Computed values

crystal  space group  case  method  result
orthorhombic La₂Ir₃Al₉  Cmcm, no. 63  193Ir Mössbauer spectrum  r²SCAN  average isomer shift relative to Ir metal 0.31 mm/s
ilmenite-type zinc metastannate  -  -  r²SCAN  m_e* (∥ ab) 0.23 m₀; electron effective mass m_e* along the c direction 0.24 m₀
triclinic CsKCo₂Br₈  P-1, no. 2  -  r²SCAN+U+rVV10  site-averaged Co spin moment (incl. induced contributions) 4 μB
orthorhombic Pt₂TiSi  Cmcm, no. 63  -  r²SCAN  density of states at the Fermi level with spin-orbit coupling 0.50 per eV per atom; E_coh with spin-orbit coupling 5.82 eV atom⁻¹